Calculated properties

SiHCl3* → SiCl3* + H* on the Si-terminated tetragonal WSi2(112) surface with 4.0 N(CH3)2/nm² preadsorbed, 1.24 nm² cell by harmonic transition-state theory on rev-vdW-DF2 (remark: this method missed its lab check on clean surfaces' barriers; the barrier may be too low, as DFT didn't follow the whole path; may be too fast, as any rise to the separated fragments isn't counted) → log10 of the forward rate constant in s⁻¹ (200 °C) 4.4, log10 of the forward rate constant in s⁻¹ (300 °C) 5.9, log10 of the forward rate constant in s⁻¹ (400 °C) 6.9, log10 of the reaction probability per collision from the gas (300 °C, if the layer doesn't block it) -7.3
OH adsorbed on bare monoclinic ZrO2(001), coverage 0.93 per nm², intact by HSE06-D3//r2SCAN+rVV10 (remark: not checked against measurements; the surface is metastable, as it has a lower form; a bond of the surface opens) → adsorption energy (negative if bound) -2.37 eV
amorphous GaZnO_x (Ga/Zn = 5/1), O atom (neighbours Ga at 1.81 Å (which has 4 O), Ga at 1.83 Å (4 O), Zn at 2.08 Å (5 O); 2.68 Å from the defect) at an O vacancy (charge 0; the missing O was bonded to 3 Ga; nearest metals Ga at 1.6 Å, Ga at 1.7 Å, Ga at 2.3 Å, Ga at 3.2 Å and Ga at 3.3 Å), 1 eV broadening, energy scale calibrated to ZnO's measured peak by r2SCAN with a full core hole (remark: not checked against measurements; a learned potential made the glass; includes a lasting rearrangement of the glass) → peak cross-section of the O K-edge absorption (1st of 4 peaks) 0.89 Mb, peak cross-section of the O K-edge absorption (2nd of 4 peaks) 0.71 Mb, peak cross-section of the O K-edge absorption (3rd of 4 peaks) 0.60 Mb, peak cross-section of the O K-edge absorption (4th of 4 peaks) 0.49 Mb
GaNi (space group Pm-3m), cleavage fracture on (100) planes, cut between atomic planes 1.44 Å apart, with Ga outermost on one side and Ni on the other by r2SCAN → density of broken bonds 72.4 per nm², longitudinal elastic stiffness along the plane's normal 202 GPa
interstitial O in amorphous In-Ga-Zn oxide (In:Ga:Zn = 2:3:1) by HISS (remark: a learned potential made the glass; not checked against measurements, and a related check on crystals missed) → standard deviation over sites of the transition level (0/-2) 0.24 eV, standard deviation over sites of the transition level above valence band (0/-2) 0.23 eV
vacant O site near the junction of HfO2 with the (001) surface of Ge, 0.2 Å into the amorphous HfO2 from interface 2, the lower (001) face of Ge against HfO2, at a site bonded to 2 Ge + 1 Hf, Fermi level at the VBM of Ge, against O2 molecules by HSE06 (remark: one site in one model; includes a wider rearrangement of the stack; a lower structure may be missing; not checked against measurements) → formation energy (charge +2) 3.16 eV
alpha-quartz silica (space group P3_221), Na–C defect pair (Na_i–C_O), in its lowest form at each charge by HSEsol (remark: the supercell may bias an open shell's anisotropy; not checked against measurements) → lowest principal value of the elastic dipole (positive if it expands the crystal) (charge 0) 1.4 eV, middle principal value of the elastic dipole (positive if it expands the crystal) (charge 0) 4.4 eV, highest principal value of the elastic dipole (positive if it expands the crystal) (charge 0) 8.7 eV
wurtzite zinc oxide, S–Cu defect pair (S_O–Cu_Zn), charge +2, C1 symmetry, local vibrational mode: the 2nd highest of 3 found about its light atoms, in a phonon gap by HSE06 at r2SCAN's lattice (remark: its lab check passed, but had no case like this) → harmonic wavenumber 300 cm-1
substitutional Ge at a site 2.2 Å below the Ti(0001) surface by r2SCAN+rVV10 on rescaled rev-vdW-DF2 geometries (remark: the same calculation in rev-vdW-DF2 missed its lab check on pure metals; magnetic, but relaxed without spin) → substitution energy (Ge taken from solid Ge, Ti returned to solid Ti) -1.46 eV, segregation energy (from the like site 4.5 Å deep, negative if this site is favored) 0.26 eV
amorphous In-Ga-Zn-O (In:Ga:Zn = 2:1:3), O atom (neighbours Zn at 1.98 Å (which has 4 O), In at 2.15 Å (5 O), In at 2.20 Å (5 O), In at 2.27 Å (6 O)), defect-free, quenched sample 5, 1 eV broadening, energy scale calibrated to ZnO's measured peak by r2SCAN with a full core hole (remark: not checked against measurements; a learned potential made the glass) → peak cross-section of the O K-edge absorption (1st of 3 peaks) 1.24 Mb, peak cross-section of the O K-edge absorption (2nd of 3 peaks) 0.70 Mb, peak cross-section of the O K-edge absorption (3rd of 3 peaks) 0.41 Mb
the reaction N2H4* → NH2NH* + H* on Ru(0001) precovered with 5.9 C2H5 per nm², 1.02 nm² cell by r2SCAN+rVV10//rev-vdW-DF2 (remark: the same calculation in rev-vdW-DF2 missed its lab check on clean surfaces' barriers; any barrier to entering the layer is left out) → energy of the transition state relative to the gas-phase reactant -0.06 eV
palladium (space group Fm-3m), in tension along [100], other stresses relaxed by RPBE (remark: past the first instability in r2SCAN) → true tensile stress (at 22.5% tensile strain) 17.8 GPa, true tensile stress (at 25% tensile strain) 18.8 GPa, true tensile stress (at 27.5% tensile strain) 19.6 GPa, true tensile stress (at 30% tensile strain) 20.1 GPa, true tensile stress (at 32.5% tensile strain) 20.3 GPa, true tensile stress (at 35% tensile strain) 20.4 GPa
reaction Rh(C2H4)2(acac)* → Rh(C2H4)(acac)* + C2H4* on Rh(111) precovered with 11.4 Al per nm², 1.57 nm² cell, acac: acetylacetonate by RPBE//rev-vdW-DF2 (remark: the layer has a lower arrangement that the search missed; the barrier may be far too high, as the path may not begin at the reactant's lowest pose; the surface itself rearranges; the search may have missed a lower arrangement of the layer; the clean surface's value is doubtful; it binds differently on the clean surface) → energy of the transition state less that on the clean surface, both relative to the gas -2.30 eV
wurtzite-structure Al0.75Sc0.25N containing 4.17 at.% magnesium and 4.17 at.% hafnium relative to total cations, stress-free, one quasi-random Al32Sc12Hf2Mg2N48 cell, uniform polarization reversal through the layered hexagonal structure by r2SCAN (remark: the same calculation in r2SCAN+rVV10 missed its lab check; real films switch at far lower fields) → intrinsic coercive field from the path's steepest slope (forward) 14.3 MV/cm, intrinsic coercive field from the path's steepest slope (backward) 12.8 MV/cm
an α-In2Se3-type monolayer of In2SeTe2 (Te-In-Se-In-Te from the bottom), in a form with both metals fourfold, on its own relaxed lattice by r2SCAN (remark: not checked against measurements) → energy relative to the polar form 88.38 meV per 5-atom cell
gaseous GeF3Br, name: bromotrifluorogermane by G0W0@ωB97X-D3(BJ)//ωB97X-D3(BJ) (remark: not checked against measurements) → binding energy of occupied level 7 (counted from the highest, with levels of like energy grouped) 20.4 eV, binding energy of occupied level 8 (counted from the highest, with levels of like energy grouped) 26.1 eV, binding energy of occupied level 9 (counted from the highest, with levels of like energy grouped) 37.5 eV